Computed values

When ZnTe (F-43m) is measured, the band gap is 2.2 eV (approximate). According to r2SCAN+D3(BJ)-ATM, ZnTe (zinc telluride) in P63mc, hexagonal has a calculated min. direct gap of 1.867 eV.
At the DFT (PBEsol) level, RbCa2Cl5 in Immm, orthorhombic (+1.2% shear strain between [010] and [100]) shows a calculated min. direct gap of 4.814 eV.
At the r2SCAN meta-GGA level, F (elemental fluorine) in R-3m, rhombohedral (remark: doubtful: the result may owe much to the strain of another method's geometry) shows a calculated min. direct gap of 3.457 eV.
At the DFT (PBEsol) level, LuAgO2 in P63/mmc shows a calculated min. direct gap of 2.359 eV.
At the MS0 level, BaSWO6 in P3, trigonal shows a calculated min. direct gap of 3.458 eV.
As measured, Al2O3 (α, R-3c) has a band gap of 8.8 eV (300 K). At the B3LYP+SOC level, Al2O3 in Pnma shows a calculated min. direct gap of 5.972 eV.
According to DD-r2SCANH, B2PAs in P-4m2, tetragonal (-1.5% biaxial strain in the (100) plane) has a calculated min. direct gap of 1.789 eV.
According to DD-r2SCANH, ZrTiHfS6 in Cm has a calculated min. direct gap of 1.317 eV.